Calculated properties

formula; space group; theory; result
Y2Ni5B4; C2/m; r2SCAN; stiffness matrix element C46 -14.6 GPa
monoclinic AgPSe₄; C2/c; r2SCAN+rVV10 shifted to the HSE06 gap; "refractive index at 589 nm at 47° to the c axis 2.91; refractive index for 589 nm light polarised parallel to the b-axis 3.15; refractive index for 589 nm light polarised at an angle of 19° to the a-axis 3.38"
C26H32N4NiO4P2S4; P-1; r2SCAN+rVV10; "S 3p orbital occupancy per atom 4.6; barycentre of the filled part of the S 3p band referenced to the valence band edge Ev -2.26 eV"
monoclinic C₁₀H₁₂La₂O₁₆; P2₁/c; r2SCAN+rVV10; "EFG Vzz (La) 9.16 ×10²¹ V/m²; EFG asymmetry parameter η at the La site 0.78; abs(CQ) for La 45.6 MHz; position of the highest-frequency peak in the lanthanum NQR spectrum 9.15 MHz"
trigonal FeH₆InK; P312; r2SCAN; "mean Bader atomic volume of potassium 22.4 Å^3; mean Bader atomic volume of iron 11.1 Å^3; mean Bader atomic volume of indium 18.2 Å^3; mean Bader atomic volume of hydrogen 8.7 Å^3"
tetragonal Cl₂FKV; P4/mmm; HSE06; calculated minimum direct energy gap 3.81 eV
HfZrP; Pnma; r2SCAN; "free-carrier plasma energy without interband screening 3.02 eV; minimum unscreened ħω_p over polarizations 2.26 eV; lowest plasmon frequency 18.88 eV; solar absorptance at zero transmittance 47 %; visible light transmittance of a 10 nm film 25 %; width of the energy range where the principal components of Re ε differ in sign 0.00 eV"
BaNiIn2; Cmcm; r2SCAN; maximum ρλ over the transport axes 25.1 ×10⁻¹⁶ Ω m²
Cu2PdTe4; Imma; r2SCAN; formation enthalpy -0.13 eV per atom
orthorhombic BaK₄S₈V₂; Ibam; r2SCAN+rVV10; "mean Bader atomic volume of potassium 21.5 Å^3; mean Bader atomic volume of barium 26.1 Å^3; mean Bader atomic volume of vanadium 9.6 Å^3; mean Bader atomic volume of sulfur 33.8 Å^3"
rhombohedral Ba₂LuO₆W; R-3m; r2SCAN+U; "abs(CQ) for Lu 76.8 MHz; position of the highest-frequency peak in the lutetium NQR spectrum 16.5 MHz; EFG Vzz (W) -29.2 ×10²¹ V/m²; EFG asymmetry parameter η at the W site 0.00; EFG Vzz (O) -1.80 ×10²¹ V/m²; EFG asymmetry parameter η at the O site 0.79"
tetragonal Al₅Fe₂Hf; I4/mmm; r2SCAN; magnetic moment 0.56 μB per atom